Computed values

[r2SCAN meta-GGA] Sc5Co4Si10 (P4/mbm): D(E_F) = 0.44 per eV per atom
[r2SCAN meta-GGA] Cu8Zn2Al (Immm): D(E_F) = 0.32 per eV per atom
[r2SCAN+U] CrPaAsO6 (P-31c): D(E_F) = 0.080 per eV per atom
[r2SCAN meta-GGA] Sn3Ca5 (I4/mcm, no. 140): D(E_F) = 0.25 per eV per atom
[r2SCAN meta-GGA] Mg2Sr6N (Fm-3m, no. 225): D(E_F) = 0.79 per eV per atom
[r2SCAN meta-GGA] Pt3La3Si7 (Amm2, no. 38): D(E_F) = 0.35 per eV per atom
[r2SCAN meta-GGA] MgZrGe (Pnma): D(E_F) = 0.36 per eV per atom
[r2SCAN meta-GGA] YMg2 (Pnma): D(E_F) = 0.67 per eV per atom
[r2SCAN meta-GGA] Fe2Ni (Cmcm): D(E_F) = 0.73 per eV per atom
[r2SCAN meta-GGA] AuCaSr2 (Cmcm, no. 63): D(E_F) = 1.05 per eV per atom
[r2SCAN meta-GGA] RhNi2Ca4C5 (C2/m, no. 12): D(E_F) = 0.21 per eV per atom
[r2SCAN meta-GGA] Ti4AuN3 (P63/mmc, no. 194): D(E_F) = 0.34 per eV per atom
[r2SCAN meta-GGA] Ir2NiFe (I4/mmm, no. 139): D(E_F) = 0.57 per eV per atom
[r2SCAN meta-GGA] AuTa2Ti (P4mm, no. 99): D(E_F) = 0.91 per eV per atom
[r2SCAN meta-GGA] Pd2Nb (I4/mmm, no. 139): D(E_F) = 0.57 per eV per atom
[r2SCAN meta-GGA] YbC6 (P63/mmc, no. 194): D(E_F) = 0.25 per eV per atom
[r2SCAN meta-GGA] Cu2CaSi (R3m, no. 160): D(E_F) = 0.42 per eV per atom
[r2SCAN meta-GGA] Fe5TaHf4 (P4/mmm, no. 123): D(E_F) = 0.41 per eV per atom
[r2SCAN meta-GGA] LuRuH4 (Ama2): D(E_F) = 0.10 per eV per atom
[r2SCAN meta-GGA] IrSrAs2 (R-3m, no. 166): D(E_F) = 0.40 per eV per atom
[r2SCAN+rVV10] Ba3Te (R-3m, no. 166): D(E_F) = 0.89 per eV per atom
[r2SCAN meta-GGA] Zr5Si3N (P63/mcm): D(E_F) = 0.36 per eV per atom
[r2SCAN meta-GGA] ScZrN2 (P4/mmm): D(E_F) = 0.21 per eV per atom
[r2SCAN meta-GGA] Bi2Pd3Ca (C2/m, no. 12): D(E_F) = 0.41 per eV per atom
[r2SCAN meta-GGA] Al2Cu3NiZr2 (P3m1, no. 156): D(E_F) = 0.35 per eV per atom
[r2SCAN meta-GGA] La2YGa (Cmcm): D(E_F) = 0.93 per eV per atom
[r2SCAN+rVV10] Ba4Se3Cl (I4/mmm, no. 139): D(E_F) = 0.27 per eV per atom
[r2SCAN meta-GGA] MoHfN2 (Pnma, no. 62): D(E_F) = 0.25 per eV per atom
[r2SCAN meta-GGA] MnMoSrP2 (I-4m2, no. 119): D(E_F) = 0.49 per eV per atom
[r2SCAN+rVV10] BiLa4Te2Se (P2/m, no. 10): D(E_F) = 0.51 per eV per atom
[r2SCAN meta-GGA] Zn8CuMg3 (R3m, no. 160): D(E_F) = 0.22 per eV per atom
[r2SCAN+rVV10] Ba12Sb5P2 (C2/m, no. 12): D(E_F) = 0.17 per eV per atom